Simulation summary

According to PBEsol, the band of the antisymmetric C-H stretch of CH3 bonded to C (6 modes per cell) at the reacting site after the step O-HfCl3* + tBuOH → O-HfCl2(OtBu)* + HCl (earlier: HfCl4 binds at O-H and loses Cl as HCl) on α-cristobalite SiO2(101) with 4.9 single silanols per nm² (1.6 nm² cell) (remark: not checked against measurements; the product may have lower forms; rough, from few k-points) has a total in-plane IR intensity per cell (both components added) of 71 km/mol.